Calculations on monoclinic HfTa4C3N (Cm) with vdW-DF-cx (remark: doubtful: it includes the strain energy of another functional's geometry) yield a mixing energy relative to HfTa4N4 and HfTa4C4 in the I4/m structure of 0.154 meV per atom.